DFT results

[PBE] SnS₂, sheet, uniaxially strained by -0.8% along a shortest lattice vector: mean nearest-neighbor separation = 2.590 angstrom, distance between the outermost atomic planes = 2.966 angstrom, minimum first-shell distance around S = 2.590 angstrom, distance from S to its farthest first-shell neighbor = 2.604 angstrom, in-plane strain perpendicular to the loading direction = 0.241 %
[PBE] ordered Hf₀.₂₅Zr₀.₇₅Si₀.₅Ge₀.₅ in Pm, using the HfTi₃Si₂Ge₂ cell parameters: mean nearest-neighbor separation = 2.548 angstrom, average distance from the Zr site to its 7 nearest neighbors = 2.702 angstrom